DFT results

At the PBE+D3(BJ) level, a neutral Ge vacancy in Ge3N4 (space group I-43d) (28-atom cell) shows a total magnetization of the cell of 4 Bohr magnetons and a largest single-site spin moment (m_max) of 0.769 Bohr magnetons.
According to PBE, orthorhombic LiAgF2 (100) (space group Pmn2_1, no. 31) (thickness t = 6.3 Å) has an electron affinity χ of 4.5 eV.
At the PET-MAD-S 1.6 (machine-learned potential) level, monoclinic MgVPO6 (space group Cm, no. 8) shows a highest Gamma-point phonon wavenumber of the calculated cell of 1212 1/cm.
At the LAK level, Pt2Pd4Si3 (space group Amm2) shows a density of states N(E) averaged over approximately EF ± 0.4 eV of 0.184 states/eV per atom.